Simulation summary

crystal & space group & case & theory & formation enthalpy [eV] \\
\hline
tetragonal Pt₃Ni₃Sb₂ & P4̄m2, tetragonal & Vac_{Sb}[0] (next to 4 Ni and 8 Pt), supercell size: 32 atoms, reference: pure elements & GGA-PBEsol & 0.60 \\